Q: What does DFT-PBEsol give for a free-standing 2D crystal of zinc(II) oxide (both in-plane lattice constants changed by +3%)?
A: The strain energy is 35.20 meV per atom and the mean in-plane stress (σxx + σyy)/2 (negative in compression) is 4.761 N/m.

Task: estimate the PBE+D3(BJ) result for Bi7AsSe4 (P3m1) (+4.5% shear strain between [1-100] and [0001]) (remark: doubtful).
Answer: strain energy 2.668 meV per atom